Computed values

Within r2SCAN+rVV10, the reaction Ru(tmm)(CO)3 → C7H5O3Ru* + H* (by C-H scission; Ru(tmm)(CO)3 = tricarbonyl(trimethylenemethane)ruthenium) at a full inhibitor layer of 1,2-ethanedithiol (bound by ethanedithiol → C2H5S2* + ½ H2; 3.2 per nm²) on clean Ru(0001) (1.57 nm² cell) is found to have a net Bader charge of the reacting C atom at the TS of -0.21 e and a net Bader charge of the reacting H atom at the TS of -0.09 e. The reaction O-H* + LaCp3 → O-La(C5H5)2* + CpH (LaCp3 = tris(cyclopentadienyl)lanthanum) on a-HfO2 (6.7 OH/nm²) (1.19 nm² cell) was studied in HSE06-D3(BJ)//r2SCAN+rVV10 (remark: not checked against measurements; one patch of a glass that a learned potential made), where its reaction energy to the adsorbed products, relative to the separated reactants equals -2.04 eV, its reaction energy between isolated reactants and isolated products equals -1.51 eV and its by-product desorption energy equals 0.53 eV. Within optB88-vdW//r2SCAN+rVV10, the reaction Mo(CO)6 → Mo(CO)5* + CO* at a full inhibitor layer of 3-hexyne (bound by hexyne → C6H9* + ½ H2; 2.8 per nm²) on clean TiN(100) (1.78 nm² cell) (remark: not checked against measurements; from a constrained structure, not a true saddle) is found to have an apparent activation energy relative to the separated reactants of 0.66 eV and a transition-state destabilization by the inhibitor (positive if raised), inhibited minus uninhibited surface at their respective best sites of 1.48 eV. The reaction [C4H9S]* + SiH3(NSi2H6) → NSi2H6* + [C4H9S]SiH3 at a full inhibitor layer of butanethiol (bound by BuSH → C4H9S* + ½ H2; 6.1 per nm²), less one molecule per cell, on clean W(110) (1.48 nm² cell, gas at 10 Pa) was studied in transition-state theory on r2SCAN+rVV10 (remark: not checked against measurements; from a constrained structure, not a true saddle; the reference layer relaxed to a lower form; the top may be a constrained point on the way into the layer; with estimated vibrations), where its log10 of the pre-exponential factor for the reaction from the adsorbed state in s⁻¹ at 250 °C equals 12.1 and its log10 of the surface reaction rate constant relative to the adsorbed state, k in s⁻¹, T = 250 °C equals -1.1. Within r2SCAN+rVV10, the reaction Ru(C6H6)(chd) → C12H13Ru* + H* (by C-H scission; Ru(C6H6)(chd) = (benzene)(1,3-cyclohexadiene)ruthenium) at a full inhibitor layer of butanethiol (bound by BuSH → C4H9S* + ½ H2; 6.1 per nm²), less one molecule per cell, on clean Cu(111) (1.48 nm² cell) is found to have a TS bond length of the reacting C–H pair of 1.91 Å, a TS bond length of the reacting H–Cu pair of 1.62 Å and a TS bond length of the reacting C–Cu pair of 2.08 Å. Bis(N,N'-diisopropylacetamidinato)manganese adsorbed on methylated amorphous SiO2 with 2.8 Si-CH3/nm² and 1.4 OH/nm² (model of SiOCH) (1.45 nm² cell) was studied in r2SCAN+rVV10 (remark: one patch of a glass that a learned potential made; the slab may have a lower form), where its adsorption-induced dipole moment per cell, positive if its positive end points away from the surface equals 0.31 e Å, its zero-point energy (ZPE) contribution to the adsorption energy equals 0.05 eV and its ΔS_ads (harmonic, 250 °C, 1 bar) equals -233 J/(mol K).